Simulation summary

[G0W0@ωB97X-D3(BJ)//ωB97X-D3(BJ)] gaseous SeI4, name: selenium tetraiodide: IE of occupied level 7, numbered from the top with degenerate levels merged = 13.5 eV, IE of occupied level 8, numbered from the top with degenerate levels merged = 13.8 eV, IE of occupied level 9, numbered from the top with degenerate levels merged = 14.3 eV, IE of occupied level 10, numbered from the top with degenerate levels merged = 19.6 eV